First-principles data

Crystal & Space group & Case & Functional & Remark & Result \\
\hline
hydroxylated (101) face of α-cristobalite SiO$_{2}$ with 4.9 OH nm⁻² present as single silanols & - & band of the Si-O stretch of OH bonded to Si (mixed with the motion of the slab's own bonds; one mode per cell) at the reacting site before the step O-HfCl3* + MeOH → O-HfCl2(OMe)* + HCl (earlier: HfCl4 binds at O-H and loses Cl as HCl), 1.6 nm² cell & rev-vdW-DF2 & not checked against measurements & IR band intensity per simulation cell (electric field along the surface normal) 1.2 km/mol \\
shorted capacitor of polar (Pca21) Hf0.5Zr0.5O2 (001) on Ti-ended TiN(111) and under Nb-ended NbN(111) & - & 8 cation planes thick, ordered alloy, rock-salt TiN and rock-salt NbN strained to fit the film, abrupt single-domain model, polarization counted from cubic fluorite, polarized toward the top interface & LDA on r2SCAN+rVV10 geometries & the same calculation in HSE06 missed its lab check; an electrode reconstructed; a band edge may be pinned at the Fermi level; electrons in the film probably pin an interface's barrier & Φ$_{n}$ (P pointing away from the interface) 0.68 eV; electron injection barrier at the electrode to which the polarization points 0.30 eV; depth of the valence-band maximum below the electrode Fermi level (P away from the interface) 3.29 eV; Φ$_{p}$ (P pointing toward the interface) 3.67 eV \\
SiO2 on the polar faces of 4H-SiC & - & C dangling bond (backed by three Si) with added F (charge 0; 0.2 Å into the 4H-SiC from the interface at the C face (000-1) of 4H-SiC; nearest its centre are C at 0.7 Å, F at 0.7 Å and Si at 2.1 Å) in a stack & PBEsol on HSE06 geometries & atoms' shifts narrowly missed their lab check; one small model of the interface & C 1s ΔBE due to the defect (initial state, single atom, r = 3.5 Å from the defect centre) 0.02 eV; Si 2p ΔBE due to the defect (initial state, single atom, r = 3.6 Å from the defect centre) -0.19 eV; defect-induced initial-state C 1s binding-energy shift averaged over 2 atoms 3.6 Å from the defect center 0.09 eV \\
SiH$_{3}$CH$_{3}$* → SiH$_{2}$CH$_{3}$* + H* on Si-terminated NbSi$_{2}$(10-12) with 13.7 Si/nm² preadsorbed & - & 1.53 nm² cell & RPBE//rev-vdW-DF2 & not checked against measurements; the layer has a lower arrangement that the search missed & ΔE$_{rxn}$ (species adsorbed separately) -0.90 eV \\
monoclinic ZrO$_{2}$ & P2$_{1}$/c & N$_\text{O}$-Ta$_\text{Zr}$ associate, charge -1, spin 1/2, on the O site with 4 Zr at a mean 2.21 Å, about C1 symmetry, nucleus: Zr with 6 O at 2.08 to 2.29 Å and 1 N at 2.12 Å, 3.93 Å from the atom with the most spin & HSE & hardly checked against measurements for such a metal; the isotropic part lacks core polarization & ⁹¹Zr anisotropic hyperfine coupling constant b (A∥ = a + 2b) -1.11 MHz \\
fluorinated wurtzite ZnO(10-10), with 11.9 F per nm² & - & surface O atom (bonded to 3 Zn; 2.7 Å below the adsorbate-free surface's top heavy atom) beside reacted GaMe3 (split into C2H6Ga (on F and O) and CH3 (on Zn)), coverage 0.75 per nm² & r2SCAN+rVV10 & the surface is metastable, as it has a lower form; other products may be lower & shortest O–Zn bond 1.88 Å; largest bonded O–Zn distance 1.91 Å \\
initially bare α-Al2O3(0001), then modified (O replaced by 2 Cl: 2.9 per nm²) & - & recoil ejection of AlCl from the surface, kick along the outward normal to the group fragment of 1 Al and 1 Cl as a whole with ligands that it shared with its neighbours, which has 3 Al-O and 1 Cl-Al bonds to the surface and whose Al lies 2.31 Å below the highest atom, 1.37 nm² cell at 0 K & r2SCAN+rVV10 on r2SCAN geometries & not checked against measurements & frozen-atom removal energy (to take neutral fragment of 1 Al and 1 Cl far away with every atom frozen) 12.28 eV \\
diffusion of the pair of substitutional Sn and a vacancy on Si sites along the coincidence interface of tetragonal MoSi2(110) with Ti-terminated TiN(111) & - & matched at 4:9 surface cells, rotated by 0.1°, TiN strained by 0.9% and 0.6% & RPBE & the same calculation in r2SCAN missed its lab check; an idealized interface; may be too low, as the bulk's cell is small & segregation energy relative to the same defect in bulk MoSi$_{2}$ (negative = favourable) -1.60 eV \\
atomic H adsorbed on Ru(10-15) precovered with 1.2 cymene per nm² & - & 1.69 nm² cell, cymene: p-cymene & optB88-vdW//rev-vdW-DF2 & the same calculation in rev-vdW-DF2 missed its lab check on clean surfaces; the clean surface's cell may differ in width & change in adsorption energy relative to the clean surface (positive = weaker binding) -0.25 eV \\
Al(C2H5)3 adsorbed on Al-terminated γ-TiAl(110) precovered with 17.5 F per nm² & - & 1.37 nm² cell & r2SCAN+rVV10//rev-vdW-DF2 & the same calculation in rev-vdW-DF2 missed its lab check on clean surfaces; the surface itself rearranges; an adsorbed state may be short-lived; it may split as it lands; the layer has a lower arrangement that the search missed; the search may have missed a lower arrangement of the layer; may include a further rebuilding of the surface; the slab's lower magnetic state isn't used; it binds differently on the clean surface & change in adsorption energy relative to the clean surface (positive = weaker binding) 0.27 eV \\
Al$_{2}$Cu & I4/mcm & point defect Sb$_\text{Cu}$ & PBEsol on r2SCAN geometries & not checked against measurements & dissolution energy of Sb with elemental bulk Sb and Cu as reference states 2.23 eV \\
anosovite-type Ta$_{3}$N$_{5}$ & - & point defect Pd$_\text{i}$ & r2SCAN with HSE06 band edges & a lower state may be missing & ZPL (h⁺ capture at q = 0) 1.32 eV; structural relaxation energy after a defect of charge 0 captures a hole 0.52 eV; ⟨ħω⟩ (h⁺ capture, initial q = 0) 52 meV; lower-bound Huang-Rhys factor for capture of a hole by the defect with charge 0 10.0; classical activation energy for non-radiative capture of a hole by the defect with charge 0 0.31 eV; emission linewidth at 300 K for hole capture by the 0 charge state 0.44 eV \\
In-Ga-Zn oxide (amorphous, 10:1:1 metal atomic ratio) & - & Zn atom (bonded to 4 O at 1.89 to 1.99 Å), defect-free, quenched sample 7 & r2SCAN with semicore states & such values missed their lab check; a learned potential made the glass & C_Q(⁶⁷Zn) 31.1 MHz \\
one excess Zr atom in hydrogenated a-SiCN at 39 at.% H & - & charge 0, mean over cells & r²SCAN & not checked against measurements; the glass is a bond-switching model; a lower path may be missing & migration barrier over 10 Å from the lowest-energy site 5.35 eV \\
ZnGaInO$_{4}$ & P2/m & Al$_\text{Ga}$-V$_\text{Ga}$ associate, with its cations ordered, net spin 1 μB at charge 0 and 0 μB at charge -1 & HSE & one charge is never the lowest (negative U); such energies were too low in their lab check & vertical photoionization energy for electron emission from charge state -1 2.55 eV; vertical optical emission energy, defect to valence band, charge -1 before capture 0.47 eV \\
bare tetragonal SrTiO3(001), SrO-ended & - & ordered monolayer of the phosphonic acid C12H27O3P (R-PO(OH)2 → RPO3H* + H*, R = dodecyl, H* on a surface anion), 4.95 molecules per nm², 3 per cell & rev-vdW-DF2 & not checked against measurements & grafting energy per molecule from the vapour onto the ungrafted surface (favourable when negative) -3.65 eV; SAM formation energy per area vs the unfunctionalized surface and gas-phase precursor (favorable when negative) -18.1 eV/nm² \\
wurtzite GaN & P63mc & Cd on Ga's site next to interstitial Ga, charge +1, spin 1/2, about Cs symmetry, nucleus: N with 4 Ga at 1.94 to 1.95 Å, 4.88 Å from the atom with the most spin & r2SCAN on HSE06 geometries & this charge is never the stable one & Voronoi spin population of the atom 0.008 electrons \\
Pd(111) whose terrace holds 3.8 F atoms per nm² & - & etch step *PdF + *F → PdF2(g) (the Pd is an adatom, and takes F from the terrace), 1.05 nm² cell & RPBE//r2SCAN+rVV10 & not checked against measurements; its electronic state is in doubt; the open-shell product is less sure; the saddle may be that of another motion & overall activation energy with desorption included, taken as the largest climb from any state to a later one 1.78 eV \\
(10-10)-oriented LaCl$_{3}$ surface & - & reaction La(CH3COO)2* + Cl* + CH3COOH(g) → La(CH3COO)3* + HCl(g) at a top La atom (originally bonded to 8 Cl), 1.96 nm² cell & rev-vdW-DF2//r2SCAN+rVV10 & not checked against measurements & ligand-uptake reaction energy -0.08 eV \\
otherwise H-terminated Si(001)-(2×1) with rebonded SB steps & - & reaction SiH3CH3(g) → SiH3* + CH3* (dissociative adsorption) at the two atoms of the upper terrace's last dimer (bare Si and bare Si), 4.73 nm² cell & RPBE//r2SCAN+rVV10 & not checked against measurements; a bare dimer is flat rather than buckled in some state & E$_{ads}$ of the unreacted molecule (negative = bound) 0.15 eV; energy change on going from the separated reactants to the product -1.73 eV \\
hydroxylated hexagonal La$_{2}$O$_{3}$(0001) at a coverage of 10.0 OH per nm² & - & reaction OH* + aniline → NHPh* + H2O (surface group's replacement), 1.20 nm² cell & HSE06-D3(BJ)//r2SCAN+rVV10 & not checked against measurements; a higher saddle may lie on the way; a more strongly bound state lies off this path; the barrier may be largely the molecule's release from another site; the product isn't quite the equation's; the saddle covers only part of the step; the saddle may be that of another motion & activation barrier relative to the adsorbed state 0.83 eV; overall reaction barrier, maximum energy rise from any state to a subsequent state, including product desorption 1.41 eV \\
Br-substituted 2H-MoSe$_{2}$ (P63/mmc, 1% of Se replaced, N_Br = 3.2×10²⁰ cm⁻³) & - & bulk layered crystal, periodic array of neutral dopants, at the undoped r2SCAN+rVV10 lattice, no spin-orbit coupling & r2SCAN on r2SCAN+rVV10 geometries & the same calculation in HSE06 missed its lab check & optical effective mass m*$_{opt}$ from rigidly filling the undoped host's conduction band with as many electrons 0.638 m0; unscreened plasma frequency ħω_p (rigid-band model of the undoped host, same electron density) 0.835 eV \\
intermediate in the gas-phase ligand-exchange reaction MoHCl$_{4}$ + BH$_{3}$ → MoH$_{2}$Cl$_{3}$ + BH$_{2}$Cl & - & doublet, with both the old and the new bonds, off the path & r2SCAN-D4//ωB97X-D3(BJ) (ωB97X-V for some structures) & not checked against measurements & enthalpy relative to the separated reactants at 298 K -93.3 kJ mol⁻¹ \\
In-Ga-Zn oxide (amorphous, 5:1:6 metal atomic ratio) & - & O atom (bonded to 4 In; to 3 In and 1 Zn without the defect; 3.39 Å from the defect) at an O vacancy with one H 2.5 Å away (charge -1; as H on metal; the missing O was bonded to 2 In and 2 Zn; the metals nearest to the vacant site are In at 1.6 Å, In at 1.9 Å, In at 2.5 Å, Zn at 2.5 Å and Zn at 2.8 Å) & HSE06 on r2SCAN geometries & such values missed their lab check; a learned potential made the glass; it may ionize in a larger cell; metals trap two of the electrons, and in HSE06 such forms are almost never as stable as charge +1; includes a lasting rearrangement of the glass & ¹⁷O quadrupole coupling C_Q (eQV_zz/h) -2.64 MHz \\